HSE predicts that monoclinic CaTi₂TeO₈ (C2/m) has a computed min. direct gap of 4.21 eV, a computed band gap including spin-orbit coupling of 3.69 eV and a computed minimum vertical band gap in the presence of SOC of 4.21 eV.
HSE predicts that monoclinic SiSb (C2/m) has a computed min. direct gap of 1.21 eV, a computed band gap including spin-orbit coupling of 0.95 eV and a computed minimum vertical band gap in the presence of SOC of 1.19 eV.
HSE predicts that rhombohedral Sr₄N₂AtBr (R-3m) has a computed min. direct gap of 2.76 eV, a computed band gap including spin-orbit coupling of 1.94 eV and a computed minimum vertical band gap in the presence of SOC of 1.94 eV.
HSE gives K2Sc2NpS6 (C2/m) a computed min. direct gap of 2.99 eV.
r2SCAN+rVV10 predicts that monoclinic C₈H₁₂Cl₂CuN₆ (P2₁/c) has a computed min. direct gap of 2.00 eV.
HSE gives trigonal LiAgTcBr₆ (P-31c) a computed min. direct gap of 2.20 eV.
HSE predicts that beta-AgCuPO₄ has a computed min. direct gap of 3.18 eV.
HSE predicts that usovite-type Ba₂CaMnFe₂F₁₄ has a computed min. direct gap of 2.74 eV.
HSE gives CaNb2O3(PO4)2 (C2/c) a computed min. direct gap of 4.17 eV and a computed band gap including spin-orbit coupling of 4.15 eV.
HSE predicts that triclinic Ac₂FeIrO₈ (P-1) has a computed min. direct gap of 1.40 eV.
HSE predicts that monoclinic CaO₂ (C2/c) has a computed min. direct gap of 5.32 eV and a computed band gap including spin-orbit coupling of 5.30 eV.
HSE predicts that GdYCu2O2Te2 (P4mm) has a computed min. direct gap of 2.14 eV and a computed band gap including spin-orbit coupling of 1.92 eV.